DFT results

Within HSE06, beta-BiFeO3 (Pnma) is found to have a theoretical least direct gap of 2.97 eV and a density of 8.73 g/cm³. Experiment gives BiFeO3 (R3c) a density of 8.4 g/cm³. tetragonal SrPbYTaO6 (P4_2/n) was studied in r2SCAN, where its theoretical least direct gap equals 3.65 eV. Within r2SCAN, Ba2SrFeN3 (Pm) is found to have a theoretical least direct gap of 0.21 eV. Within r2SCAN+rVV10, tetragonal BaCl2 (P4_2/mnm) is found to have a theoretical least direct gap of 5.72 eV. rhombohedral HfMo3O6 (R-3) was studied in r2SCAN, where its theoretical least direct gap equals 0.46 eV. Within r2SCAN, orthorhombic Be2AlPN4 (Pmn2_1) is found to have a theoretical least direct gap of 5.94 eV. Within HSE06, rhombohedral Mg5I2O12 (R-3) is found to have a theoretical least direct gap of 4.05 eV. monoclinic Cs9(CN)2Cl7 (Cm) was studied in r2SCAN, where its theoretical least direct gap equals 5.79 eV. Within r2SCAN, orthorhombic Ba3SnTe (Pnma) is found to have a theoretical least direct gap of 0.23 eV. rhombohedral YIrW3O12 (R-3) was studied in HSE06, where its theoretical least direct gap equals 3.77 eV and its theoretical band gap with spin-orbit coupling equals 3.39 eV. triclinic In4As2S3 (P1) was studied in r2SCAN+rVV10, where its theoretical least direct gap equals 1.18 eV. Within HSE06, rhombohedral Be7C2N2 (R3m) is found to have a theoretical least direct gap of 4.17 eV.